DFT results

trigonal Cs<sub>2</sub>O<sub>8</sub>P<sub>2</sub>Tc (P-3, No. 147)
functional: DFT-r2SCAN
largest atomic moment: 1.74 μB
magnetisation: 0.00 T
lead of parallel spins over the best other order: -13 meV per magnetic atom

BaLaNiRuO6 (F-43m)
functional: DFT-r2SCAN
largest atomic moment: 1.69 μB
magnetisation: 0.47 T
lead of parallel spins over the best other order: 14 meV per magnetic atom

orthorhombic As<sub>8</sub>Cs<sub>4</sub>Fe<sub>3</sub>Mn<sub>5</sub> (C222, No. 21)
functional: DFT-r2SCAN
largest atomic moment: 3.99 μB
magnetisation: 0.00 T
size of the spin polarisation at Fermi level: 19 %
lead of parallel spins over the best other order: -341 meV per magnetic atom

Ni3CdH (Pm-3m)
functional: DFT-r2SCAN
largest atomic moment: 0.29 μB
magnetisation: 0.17 T
size of the spin polarisation at Fermi level: 77 %
lead of parallel spins over the best other order: 11 meV per magnetic atom

NaYCu2O4 (P21/m)
functional: r2SCAN+rVV10
largest atomic moment: 0.53 μB
magnetisation: 0.00 T
lead of parallel spins over the best other order: -108 meV per magnetic atom

orthorhombic HO<sub>6</sub>RbRu<sub>2</sub> (Imm2, No. 44)
functional: r2SCAN+rVV10
largest atomic moment: 1.03 μB
magnetisation: 0.00 T
size of the spin polarisation at Fermi level: 0.0 %
lead of parallel spins over the best other order: -133 meV per magnetic atom

triclinic B<sub>19</sub>CoFe<sub>8</sub>Mn<sub>11</sub> (P1, No. 1)
functional: DFT-r2SCAN
largest atomic moment: 2.49 μB
magnetisation: 1.40 T
size of the spin polarisation at Fermi level: 18 %
lead of parallel spins over the best other order: 53 meV per magnetic atom

tetragonal Gd<sub>2</sub>Ge<sub>2</sub>Mg (P4/mbm, No. 127)
functional: DFT-r2SCAN
largest atomic moment: 7.15 μB
magnetisation: 0.00 T
size of the spin polarisation at Fermi level: 0.0 %
lead of parallel spins over the best other order: -25 meV per magnetic atom

U3ScSb5 (P63/mcm)
functional: r2SCAN+rVV10
remark: the magnetic order is undecided
largest atomic moment: 2.49 μB
magnetisation: 0.38 T
size of the spin polarisation at Fermi level: 54 %
lead of parallel spins over the best other order: 0.0 meV per magnetic atom

orthorhombic ClCrMnTe<sub>2</sub> (Pnma, No. 62)
functional: r2SCAN+rVV10
largest atomic moment: 4.33 μB
magnetisation: 0.00 T
lead of parallel spins over the best other order: -3.1 meV per magnetic atom

monoclinic MnNb<sub>2</sub>S<sub>4</sub> (Pc, No. 7)
functional: r2SCAN+rVV10
largest atomic moment: 4.15 μB
magnetisation: 0.00 T
lead of parallel spins over the best other order: -35.3 meV per magnetic atom

TaNiIr2 (Cmcm)
functional: DFT-r2SCAN
largest atomic moment: 0.39 μB
magnetisation: 0.13 T
size of the spin polarisation at Fermi level: 0.0 %
lead of parallel spins over the best other order: 5 meV per magnetic atom

Dy2CoRuO6 (P21/c)
functional: DFT-r2SCAN
remark: 4f moments left out
largest atomic moment: 2.49 μB
magnetisation: 0.00 T
lead of parallel spins over the best other order: -31 meV per magnetic atom

trigonal NaNi<sub>2</sub>O<sub>6</sub>Sb (P312, No. 149)
functional: r2SCAN+U
largest atomic moment: 1.65 μB
magnetisation: 0.00 T
lead of parallel spins over the best other order: -2 meV per magnetic atom

monoclinic FeLi<sub>2</sub>MnO<sub>4</sub> (C2/c, No. 15)
functional: r2SCAN+U
largest atomic moment: 3.96 μB
magnetisation: 0.00 T
lead of parallel spins over the best other order: -39 meV per magnetic atom

cubic MnPdTe (F-43m, No. 216)
functional: r2SCAN+rVV10
largest atomic moment: 4.34 μB
magnetisation: 0.00 T
size of the spin polarisation at Fermi level: 0.0 %
lead of parallel spins over the best other order: -16 meV per magnetic atom

Rb2TiIrO6 (Cmc21)
functional: DFT-r2SCAN
largest atomic moment: 0.96 μB
magnetisation: 0.00 T
lead of parallel spins over the best other order: -63 meV per magnetic atom

tetragonal CsCuF<sub>4</sub> (P4/mmm, No. 123)
functional: DFT-PBE
largest atomic moment: 0.66 μB
magnetisation: 0.00 T
lead of parallel spins over the best other order: -40 meV per magnetic atom

rhombohedral FeO<sub>3</sub>Ra (R-3m, No. 166)
functional: r2SCAN+U
remark: the magnetic order is undecided
largest atomic moment: 3.71 μB
magnetisation: 0.33 T
size of the spin polarisation at Fermi level: 100 %
lead of parallel spins over the best other order: -33 meV per magnetic atom

Fe3AlO4(OH)4 (Pm)
functional: r2SCAN+U
largest atomic moment: 3.99 μB
magnetisation: 0.00 T
lead of parallel spins over the best other order: -114 meV per magnetic atom

cubic AlEu<sub>2</sub>O<sub>6</sub>Ta (Fm-3m, No. 225)
functional: DFT-r2SCAN
largest atomic moment: 6.79 μB
magnetisation: 1.39 T
lead of parallel spins over the best other order: 4 meV per magnetic atom

orthorhombic Ca<sub>3</sub>Er<sub>4</sub>Po<sub>2</sub>Rh<sub>2</sub> (Imm2, No. 44)
functional: DFT-r2SCAN
remark: 4f moments left out
largest atomic moment: 0.12 μB
magnetisation: 0.05 T
size of the spin polarisation at Fermi level: 17 %

hexagonal BSi<sub>2</sub>Ti<sub>3</sub>V<sub>3</sub> (P-62m, No. 189)
functional: DFT-r2SCAN
largest atomic moment: 0.76 μB
magnetisation: 0.00 T
size of the spin polarisation at Fermi level: 0.0 %
lead of parallel spins over the best other order: -1 meV per magnetic atom

monoclinic BaCo<sub>2</sub>O<sub>4</sub> (C2/m, No. 12)
functional: r2SCAN+U
largest atomic moment: 2.72 μB
magnetisation: 0.00 T
lead of parallel spins over the best other order: -251 meV per magnetic atom